DFT results

low-density amorphous SiO2, reaction Si-O + H2O → Si-OH + H-O of one molecule with one Si-O bond, at one 1.63 Å bond picked for a low transition state and for a low product, with the attacked Si bonded to 4 O, and the leaving O to 2 Si at an angle of 160° to the bond, before the molecule comes
functional: r2SCAN+rVV10
remark: the glass is a bond-switching model
Bader charge of the attacked Si: 3.26 e
Bader charge of the leaving O: -1.64 e

non-crystalline Si4O5N2, reaction Si-O + HF → Si-F + H-O of one molecule with one Si-O bond, product of the attack on Si with 3 O and 1 N neighbours, at one 1.64 Å bond chosen for a low-lying transition state, the departing O joined to 2 Si at 125° to the bond
functional: r2SCAN+rVV10
remark: a learned potential made the glass; the attacked bond doesn't fully break
Bader charge of the attacked Si: 3.24 e
Bader charge of the leaving O: -1.52 e
Bader charge of the molecule's F: -0.86 e
Bader charge of the transferred H: 0.69 e

CH2-bridged OSG (SiCOH) with CH2 at 25% of the bridging sites (modeled as Si32C16O48H32), reaction Si-O + HBr → Si-Br + H-O of one molecule with one Si-O bond, TS, one representative site with initial d(Si–O) = 1.62 Å and ∠Si–O–Si = 144°, attacked Si neighbors 4 O, leaving O neighbors 2 Si
functional: r2SCAN+rVV10
remark: the glass is a bond-switching model; the attacked bond doesn't fully break
Bader charge of the attacked Si: 3.16 e
Bader charge of the leaving O: -1.51 e
Bader charge of the molecule's Br: -0.69 e
Bader charge of the transferred H: 0.66 e

hydrogenated amorphous silicon carbonitride (SiCN:H) with 39% H (modelled as Si36N22C28H54), reaction Si-C + H2O → Si-OH + H-C of one molecule with one Si-C bond, at one 1.85 Å bond picked as typical, with the attacked Si bonded to 1 H, 1 N and 2 C, and the leaving C to 1 H and 3 Si at angles of 106°, 110° and 116° to the bond, at the transition state
functional: r2SCAN+rVV10
remark: the glass is a bond-switching model
Bader charge of the attacked Si: 2.90 e
Bader charge of the leaving C: -1.93 e
Bader charge of the molecule's O: -1.35 e
Bader charge of the transferred H: 0.36 e

amorphous SiO2 with one OH group to six Si (modelled as Si36O75H6), reaction Si-O + NH3 → Si-NH2 + H-O of one molecule with one Si-O bond, at one 1.64 Å bond picked for a low transition state, with the attacked Si bonded to 4 O, and the leaving O to 2 Si at an angle of 120° to the bond, before the molecule comes
functional: r2SCAN+rVV10
remark: the glass is a bond-switching model
Bader charge of the attacked Si: 3.26 e
Bader charge of the leaving O: -1.62 e

borophosphosilicate glass with three B and two P to 14 Si (modelled as Si28B6P4O75), reaction Si-O + HF → Si-F + H-O of one molecule with one Si-O bond, at one 1.6 Å bond picked for a low transition state, with the attacked Si bonded to 4 O, and the leaving O to 2 Si at an angle of 138° to the bond, before the molecule comes
functional: r2SCAN+rVV10
remark: the glass is a bond-switching model
Bader charge of the attacked Si: 3.26 e
Bader charge of the leaving O: -1.63 e

non-crystalline ZrSiO4, reaction Si-O + H2O → Si-OH + H-O of one molecule with one Si-O bond, at one 1.64 Å bond picked as typical, with the attacked Si bonded to 4 O, and the leaving O to 1 Si and 2 Zr at angles of 113° and 132° to the bond, at the transition state
functional: r2SCAN+rVV10
remark: a learned potential made the glass; other bonds change too; the highest of 3 saddles; the H passes by way of another atom; a higher saddle may lie on the way
Bader charge of the attacked Si: 3.22 e
Bader charge of the leaving O: -1.48 e
Bader charge of the molecule's O: -1.31 e
Bader charge of the transferred H: 0.64 e

organosilica glass (SiCOH) with Si:CH3 = 3:1 (model composition Si30C10O55H30), reaction Si-CH3 + H2 → Si-H + CH4 of one molecule with one Si-CH3 bond, at one 1.83 Å bond picked for a low product, with the attacked Si bonded to 3 O and 1 C, and the leaving C to 3 H and 1 Si at angles of 110°, 111° and 112° to the bond, before the molecule comes
functional: r2SCAN+rVV10
remark: the glass is a bond-switching model
Bader charge of the attacked Si: 3.15 e
Bader charge of the leaving C: -0.73 e

a-SiCN:H with 21 at.% H (modeled as Si46N32C26H28), reaction Si-H + NH3 → Si-NH2 + H2 of one molecule with one Si-H bond, at one 1.49 Å bond picked for a low transition state, with the attacked Si bonded to 1 H and 3 N, and the leaving H to 1 Si, in the product
functional: r2SCAN+rVV10
remark: the glass is a bond-switching model
Bader charge of the attacked Si: 3.09 e
Bader charge of the molecule's N: -1.64 e

a-Si:H with 10 at.% H (H12Si108 model), reaction Si-Si + H2O → Si-OH + H-Si of one molecule with one Si-Si bond, at one 2.35 Å bond picked as typical, with the attacked Si bonded to 4 Si, and the leaving Si to 4 Si at angles of 98°, 100° and 102° to the bond, with the molecule beside it, before it reacts
functional: r2SCAN+rVV10
remark: a learned potential made the glass
Bader charge of the attacked Si: 0.02 e
Bader charge of the leaving Si: 0.12 e
Bader charge of the molecule's O: -1.31 e
Bader charge of the transferred H: 0.58 e

x = 1.75 composition of a-SiOₓ modeled by Si40O70, reaction Si-O + HF → Si-F + H-O of one molecule with one Si-O bond, TS, one representative site with initial d(Si–O) = 1.62 Å and ∠Si–O–Si = 125°, attacked Si neighbors 4 O, leaving O neighbors 2 Si
functional: r2SCAN+rVV10
remark: the glass is a bond-switching model; the attacked bond doesn't fully break
Bader charge of the attacked Si: 3.27 e
Bader charge of the leaving O: -1.55 e
Bader charge of the molecule's F: -0.80 e
Bader charge of the transferred H: 0.68 e

SiN:H (Si-rich, amorphous, H content 13 at.%, model Si52N56H16), reaction Si-Si + H2O → Si-OH + H-Si of one molecule with one Si-Si bond, at one 2.6 Å bond picked for a low transition state, with the attacked Si bonded to 2 N and 2 Si, and the leaving Si to 1 N and 3 Si at angles of 109°, 112° and 126° to the bond, with the molecule beside it, before it reacts
functional: r2SCAN+rVV10
remark: the glass is a bond-switching model
Bader charge of the attacked Si: 1.66 e
Bader charge of the leaving Si: 0.94 e
Bader charge of the molecule's O: -1.28 e
Bader charge of the transferred H: 0.60 e

amorphous Si3N4, reaction Si-N + HCl → Si-Cl + H-N of one molecule with one Si-N bond, at one 1.77 Å bond picked for a low transition state, with the attacked Si bonded to 4 N, and the leaving N to 3 Si at angles of 108° and 123° to the bond, before the molecule comes
functional: r2SCAN+rVV10
remark: a learned potential made the glass
Bader charge of the attacked Si: 3.10 e
Bader charge of the leaving N: -2.28 e

PSG with a 1:8 P:Si atomic ratio (modeled as Si32P4O74), reaction Si-O + H2 → Si-H + H-O of one molecule with one Si-O bond, in the final state of the reaction at Si in 4-fold O coordination, cleaving a typical 1.63 Å bond to O that linked 2 Si at an angle of 130°
functional: r2SCAN+rVV10
remark: the glass is a bond-switching model
Bader charge of the attacked Si: 3.11 e
Bader charge of the leaving O: -1.44 e
Bader charge of the molecule's attacking H: -0.65 e
Bader charge of the transferred H: 0.65 e

SiN:H (amorphous, H content 20 at.%, model Si44N62H26), reaction Si-H + H2S → Si-SH + H2 of one molecule with one Si-H bond, at one 1.48 Å bond picked for a low product, with the attacked Si bonded to 1 H and 3 N, and the leaving H to 1 Si, before the molecule comes
functional: r2SCAN+rVV10
remark: the glass is a bond-switching model
Bader charge of the attacked Si: 2.96 e
Bader charge of the leaving H: -0.66 e

non-crystalline HfSiO4, reaction Si-O + H2 → Si-H + H-O of one molecule with one Si-O bond, initial state with the molecule next to one representative site: d(Si–O) = 1.62 Å, ∠Si–O–Si = 133°, attacked Si neighbors 4 O, leaving O neighbors 2 Si
functional: r2SCAN+rVV10
remark: a learned potential made the glass
Bader charge of the attacked Si: 3.25 e
Bader charge of the leaving O: -1.63 e
Bader charge of the molecule's attacking H: 0.00 e
Bader charge of the transferred H: 0.00 e

FSG (SiOF) with 7 at.% F (modeled as Si36F8O68), reaction Si-F + HBr → Si-Br + HF of one molecule with one Si-F bond, at one 1.58 Å bond picked for a low product, with the attacked Si bonded to 1 F and 3 O, and the leaving F to 1 Si, in the product
functional: r2SCAN+rVV10
remark: the glass is a bond-switching model
Bader charge of the attacked Si: 3.16 e
Bader charge of the molecule's Br: -0.69 e

hydrogen-free silicon oxycarbide glass with 9 atomic percent carbon (simulated as Si42C10O64), reaction Si-O + NH3 → Si-NH2 + H-O of one molecule with one Si-O bond, at one 1.68 Å bond picked for a low transition state and for a low product, with the attacked Si bonded to 3 O and 1 C, and the leaving O to 2 Si at an angle of 125° to the bond, at the transition state
functional: r2SCAN+rVV10
remark: the glass is a bond-switching model
Bader charge of the attacked Si: 3.05 e
Bader charge of the leaving O: -1.54 e
Bader charge of the molecule's N: -1.49 e
Bader charge of the transferred H: 0.57 e

non-crystalline Si2N2O, reaction Si-O + H2O → Si-OH + H-O of one molecule with one Si-O bond, before reaction, with the molecule sitting by one 1.63 Å bond chosen for a low TS, where the attacked Si has bonds to 3 O and 1 N, and the leaving O to 2 Si with a bond angle of 120°
functional: r2SCAN+rVV10
remark: a learned potential made the glass
Bader charge of the attacked Si: 3.22 e
Bader charge of the leaving O: -1.63 e
Bader charge of the molecule's O: -1.36 e
Bader charge of the transferred H: 0.69 e

Si40C44H60 model of a-SiC:H at 42 at% H, reaction Si-Si + H2 → Si-H + H-Si of one molecule with one Si-Si bond, at one 2.28 Å bond picked as typical, with the attacked Si bonded to 2 C and 2 Si, and the leaving Si to 3 C and 1 Si at angles of 103°, 112° and 117° to the bond, before the molecule comes
functional: r2SCAN+rVV10
remark: the glass is a bond-switching model
Bader charge of the attacked Si: 1.65 e
Bader charge of the leaving Si: 1.74 e

organosilicate glass (SiCOH) with one methyl group to each Si (modelled as Si22C22O33H66), reaction Si-O + HCl → Si-Cl + H-O of one molecule with one Si-O bond, at one 1.65 Å bond picked for a low product, with the attacked Si bonded to 3 O and 1 C, and the leaving O to 2 Si at an angle of 128° to the bond, with the molecule beside it, before it reacts
functional: r2SCAN+rVV10
remark: the glass is a bond-switching model
Bader charge of the attacked Si: 3.14 e
Bader charge of the leaving O: -1.64 e
Bader charge of the molecule's Cl: -0.36 e
Bader charge of the transferred H: 0.35 e

x = 1.5 composition of a-SiOₓ modeled by Si44O66, reaction Si-Si + H2O → Si-OH + H-Si of one molecule with one Si-Si bond, at one 2.33 Å bond picked as typical, with the attacked Si bonded to 3 O and 1 Si, and the leaving Si to 1 O and 3 Si at angles of 104°, 108° and 114° to the bond, in the product
functional: r2SCAN+rVV10
remark: the glass is a bond-switching model
Bader charge of the attacked Si: 3.26 e
Bader charge of the leaving Si: 1.76 e
Bader charge of the molecule's O: -1.51 e
Bader charge of the transferred H: -0.66 e

non-crystalline Y2Si2O7, reaction Si-O + H2O → Si-OH + H-O of one molecule with one Si-O bond, at one 1.62 Å bond picked as typical, with the attacked Si bonded to 4 O, and the leaving O to 1 Si and 2 Y at angles of 96° and 122° to the bond, before the molecule comes
functional: r2SCAN+rVV10
remark: a learned potential made the glass
Bader charge of the attacked Si: 3.21 e
Bader charge of the leaving O: -1.56 e

Si27C18O45H54 model of organosilicate glass (SiCOH) with a methyl-to-silicon ratio of 2:3, reaction Si-CH3 + H2S → Si-SH + CH4 of one molecule with one Si-CH3 bond, transition structure for one typical scissile bond (originally 1.83 Å), attack at Si bearing 3 O and 1 C, leaving-group C attached to 3 H and 1 Si at 109°, 110° and 113° to the intact bond
functional: r2SCAN+rVV10
remark: the glass is a bond-switching model; other bonds change too
Bader charge of the attacked Si: 3.14 e
Bader charge of the leaving C: -0.59 e
Bader charge of the molecule's S: -0.47 e
Bader charge of the transferred H: 0.15 e